We ran DFT (r2SCAN) on C$_2$Nb$_2$Ta in Immm and found that its computed E$_g$^SOC is 0.00 eV. When Zr5MnSb2 in I4/mcm is calculated with DFT (r2SCAN), the computed E$_g$^SOC is 0.00 eV.